DFT results

TaCl<sub>5</sub> adsorbate on a hydroxylated monoclinic ZrO<sub>2</sub>(-111) surface with a bridging OH coverage of 4.5 per nm², coverage 0.75 per nm², intact | r2SCAN+rVV10 (remark: a bond of the surface opens) | length of the shortest adsorbate-to-surface Cl-Zr bond: 2.80 Å | length of the shortest adsorbate-to-surface Ta-O bond: 1.83 Å | O-H(surf)···Cl hydrogen bond length (shortest, H···Cl): 2.16 Å | largest-magnitude change in Ta-Cl bond length on adsorption (signed): 0.213 Å
AlCl3 on unpassivated ZrN(100), coverage 0.73 per nm², intact | r2SCAN+rVV10 | length of the shortest adsorbate-to-surface Cl-Zr bond: 2.74 Å | length of the shortest adsorbate-to-surface Al-N bond: 1.84 Å | largest-magnitude change in Al-Cl bond length on adsorption (signed): 0.127 Å